Calculated properties

low-cristobalite SiO$_{2}$ (101) facet carrying trimethylsilyloxy groups at 2.4/nm² and OH at 2.4/nm², C atom (in a molecule with no bond to the surface; bonded to H and 2 N; C-N 1.32 to 1.34 Å) of intact adsorbed 1,2,4-triazole, adsorbate coverage of 0.61 per nm² by r2SCAN ΔSCF on r2SCAN+rVV10 geometries (remark: its lab check passed, but had no case like this; one of several forms of this termination) => C 1s binding energy (referenced to the vacuum level of the adsorbate-free surface, calibrated to one measured line) 291.71 eV